Task: estimate the r2SCAN, static, by perturbation theory result for monoclinic HBO2 (space group P21).
Answer: largest static d for like polarisations 1.71 pm/V

Q: What does the static χ⁽²⁾, static, by perturbation theory give for rhombohedral GaZr2(PO4)3 (space group R-3c)?
A: The largest static d for like polarisations is 0.00 pm/V and the powder-averaged static d is 0.00 pm/V.

Task: estimate the r2SCAN, static, by perturbation theory result for trigonal RbTl(SeO4)2 (space group P321).
Answer: largest static d for like polarisations 2.89 pm/V and powder-averaged static d 2.00 pm/V

Q: What does r2SCAN, static, by perturbation theory give for BaCdOS (space group P63mc)?
A: The largest static d for like polarisations is 4.61 pm/V and the powder-averaged static d is 2.62 pm/V.